Computed values

- one Br atom on free-standing monolayer h-BN with a divacancy, at the transition state for passing through: HSE06-D3(BJ) on r2SCAN+rVV10 geometries (remark: bonds of the sheet break open) total spin moment Ms 1 μ_B, calculated E_LUMO − E_HOMO at Γ (70 sheet atoms per periodic cell) 1.70 eV
- Ti [P63/mmc, no. 194], tungsten on a titanium site at an I2-type (0001) stacking fault: PBEsol on r2SCAN geometries (remark: not checked against measurements) segregation energy at the site closest to the fault plane (negative = bound) -0.259 eV
- Ir_Al in Al3Sc(111) (Al/Sc-terminated, site depth 4.9 Å): r2SCAN+rVV10 on rescaled rev-vdW-DF2 geometries (remark: the same calculation in rev-vdW-DF2 missed its lab check on pure metals) E_sub (Ir replacing Al, solid Ir and Al as references) -1.05 eV
- amorphous In-Zn-O with In:Zn = 5:1, O atom (bonded to 2 In and 2 Zn; to 3 In and 1 Zn without the defect; 3.31 Å from the defect) at an O vacancy holding one H (charge +1; as H on metal; the missing O was bonded to 4 In and 1 Zn; nearest metals Zn at 1.9 Å, In at 2.4 Å, In at 2.6 Å, In at 2.8 Å and In at 2.8 Å): r²SCAN (remark: not checked against measurements; a learned potential made the glass; without the cell's charged background, about 0.2 eV higher per unit of positive charge; with the core hole its sign may differ) initial-state O 1s core-level binding energy shift relative to the O average in the defect-free film 0.14 eV, O 1s BE shift (initial state only, same atom, defective minus pristine) 0.20 eV
- clean Si(001)-2×1, band of the Ge-H stretch of GeH bonded to three Si (one mode per cell) at the reacting site after the step SiH2Cl2(g) → SiHCl2* + H* (at neighbouring atoms of two dimers in one row (bare Ge and bare Ge)), 2.4 nm² cell: PBEsol (remark: not checked against measurements; the product may have lower forms; rough, from few k-points) in-plane infrared intensity Ix + Iy per cell 50 km/mol
- formation of RuH(CH3O)(CO)4 from Ru(CO)4 and CH3OH by gas-phase oxidative addition: ωB97X-D3(BJ) entropy of the singlet transition state relative to the separated reactants at 298 K and 1 bar -166.4 J/(mol K), zero-point energy of the singlet transition state relative to the separated reactants -6.9 kJ/mol
- SiC/Mo3Si(110) (Si-terminated): RPBE//rev-vdW-DF2 (remark: the same calculation in rev-vdW-DF2 missed its lab check) formation energy w.r.t. CH4(g) + SiH4(g) + H2(g) 2.01 eV
- α-cristobalite SiO2(101) with 4.9 Q³ silanols/nm², C atom (in a molecule with no bond to the surface; bonded to 3 H and Si; one of 6 alike) of intact adsorbed SiMe3(NHSiMe3), coverage 0.61 per nm²: r2SCAN ΔSCF on r2SCAN+rVV10 geometries (remark: its lab check passed, but had no case like this) C 1s core-electron binding energy (CEBE) from the adsorbate-free substrate's vacuum level on a scale anchored to one measured line 289.44 eV